HSE06 hybrid DFT run on monoclinic AuClI2Rb4 (P2/m), neutral V_I (site 2 of 2), 32 atoms per supercell finished: calculated max. energy gap near E_F = 2.882 eV, calculated HOMO-LUMO gap = 0.279 eV, cell spin magnetic moment = 1 Bohr magnetons, maximum site-projected spin moment = 0.022 Bohr magnetons
DFT (PBEsol) run on (010) orthorhombic CuSSb surface (Pnma), 5.9 Å thick film finished: E_vac − E_CBM = 4.64 eV